Simulation summary

[DFT (PBEsol)] PbSn₂SSe₂ (space group No. 164), (101̄0)-oriented surface, 14.5 Å film: conduction band minimum below the vacuum level = 4.28 eV
[DFT-LDA] In₄NP₂As (space group No. 160), (112̄0)-oriented surface, 8.2 Å film: conduction band minimum below the vacuum level = 4.53 eV